SbTeSe [C2/m, #12] by r2SCAN => volume 31.7 Å³/atom
Al₅C₃N [P6₃mc, #186] by PBEsol => lowest optical phonon at the zone centre (negative if imaginary) 80.51 cm⁻¹, mean electronic relative permittivity 7.266, long-wavelength refractive index (mean over directions) 2.696
AsSBr [P6₃mc, #186] by rev-vdW-DF2 => density 4.241 g/cm³, mean distance to the nearest neighbour 2.616 Å, lattice constant a 3.694 Å, lattice constant c 12.38 Å, mean distance from the S site to its 3 nearest neighbours 2.511 Å
Ga2Al5As2Sb5 [R3m], +2.4% uniaxial strain along [0001], other dimensions held by PET-OMat-S (machine-learned potential) => energy relative to the unstrained cell 5.166 meV/atom, uniaxial stress, positive in tension 2.405 GPa